DFT results

Calculations on Cd5OS4 (I-4) with HSE06 yield a calculated VBM–CBM gap of 1.7 eV.
Calculations on Al4Ir2Mn (#166) with r2SCAN yield a maximum on-site magnetic moment of 3.51 Bohr magnetons, a μ_0M_s of 0.37 T, an unsigned degree of spin polarisation at EF of 29 % and an energy of the lowest non-ferromagnetic order relative to the ferromagnetic state of 10 meV per magnetic atom.
Calculations on Ge3La3Ru (#12) with r2SCAN (remark: the magnetic order is undecided) yield a maximum on-site magnetic moment of 0.17 Bohr magnetons, a μ_0M_s of 0.00 T, an unsigned degree of spin polarisation at EF of 0.00 % and an energy of the lowest non-ferromagnetic order relative to the ferromagnetic state of -1 meV per magnetic atom.
Calculations on Bi3O6Sc (#45) with r2SCAN yield a calculated minimum direct energy gap of 2.87 eV.
With r2SCAN, we obtain for the (10-14) surface of Er3Ni7Be2 (R-3m) (no spin) a specific surface energy of 1.9 J/m².
Calculations on neutral V_Ti in NbSiTi2 (#63) (Ti-rich limit) with PBEsol yield an E_form of 3.2 eV.
Calculations on Al2Ba3N4 (#52) with r2SCAN yield a ΔHf of -1.1 eV per atom.
With HSE06+D3, we obtain for GaLaSe2 (#63) a calculated VBM–CBM gap of 0.0 eV.